First-principles data

r²SCAN predicts that an Al_{Si} center in alpha-quartz SiO₂ (No. 154) has a closest aluminum–oxygen distance, charge state 0 of 1.69 Å and a distance of the Al atom from the lattice site, charge 0 of 0.22 Å. HSE06 predicts that an Al_{Zr} center in ordered Hf₀.₅Zr₀.₅O₂ (No. 4) (chemically ordered alloy) has a closest aluminum–oxygen distance, charge state +1 of 1.83 Å, a distance of the Al atom from the lattice site, charge +1 of 0.46 Å, a closest aluminum–oxygen distance, charge state -1 of 1.90 Å and a distance of the Al atom from the lattice site, charge -1 of 0.26 Å. HSE06 gives an Alᵢ center in alpha-Ga₂O₃ a closest aluminum–oxygen distance, charge state +3 of 1.89 Å. r²SCAN predicts that Al on Ba's site in rhombohedral BaTiO3 (R3m) (remark: this charge state isn't settled) has a closest aluminum–oxygen distance, charge state 0 of 1.82 Å and a distance of the Al atom from the lattice site, charge 0 of 1.38 Å. r²SCAN predicts that interstitial Al in HfSiO4 (I41/amd) has a closest aluminum–oxygen distance, charge state +3 of 1.82 Å and a closest aluminum–oxygen distance, charge state +1 of 1.69 Å. HSE06 gives an Al_{Ge} center in hexagonal GeO₂ a closest aluminum–oxygen distance, charge state +3 of 1.69 Å, a distance of the Al atom from the lattice site, charge +3 of 2.08 Å, a closest aluminum–oxygen distance, charge state 0 of 1.70 Å, a distance of the Al atom from the lattice site, charge 0 of 0.20 Å, a closest aluminum–oxygen distance, charge state -1 of 1.73 Å and a distance of the Al atom from the lattice site, charge -1 of 0.04 Å. HSE06 gives an Al_{Zr} center in m-ZrO₂ a closest aluminum–oxygen distance, charge state +1 of 1.83 Å, a distance of the Al atom from the lattice site, charge +1 of 0.46 Å, a closest aluminum–oxygen distance, charge state -1 of 1.87 Å and a distance of the Al atom from the lattice site, charge -1 of 0.25 Å. HSE06 gives an Alᵢ center in α-NbO₂ (remark: this charge state isn't settled) a closest aluminum–oxygen distance, charge state +3 of 1.78 Å and a closest aluminum–oxygen distance, charge state +2 of 1.78 Å. HSE06 predicts that Al on Pb's site in Pb2ZrTiO6 (R3m) (on the 3a site with 9 O neighbours at a mean 2.77 Å) has a closest aluminum–oxygen distance, charge state +1 of 1.80 Å, a distance of the Al atom from the lattice site, charge +1 of 1.48 Å, a closest aluminum–oxygen distance, charge state 0 of 1.80 Å and a distance of the Al atom from the lattice site, charge 0 of 1.44 Å. HSE06 predicts that an Alᵢ center in t-HfO₂ (remark: this charge state isn't settled) has a closest aluminum–oxygen distance, charge state +3 of 1.85 Å, a closest aluminum–oxygen distance, charge state +2 of 1.83 Å and a closest aluminum–oxygen distance, charge state +1 of 1.83 Å. HSE06 predicts that an Al_{Nb} center in trigonal NbLiO₃ (remark: this charge state isn't settled) has a closest aluminum–oxygen distance, charge state -2 of 1.88 Å and a distance of the Al atom from the lattice site, charge -2 of 0.05 Å. DD-RSH-CAM gives an Alᵢ center in anatase (TiO₂) (remark: this charge state isn't settled) a closest aluminum–oxygen distance, charge state +3 of 1.80 Å and a closest aluminum–oxygen distance, charge state +2 of 1.80 Å.